Simulation summary

formula, symmetry, system, theory, "E − E(Pm order, 67% unlike pairs) [meV per atom]"
Ag8Al3Ga3, Pm, Pm order with 29% unlike pairs, PET-OMat-S (machine-learned potential), 0.648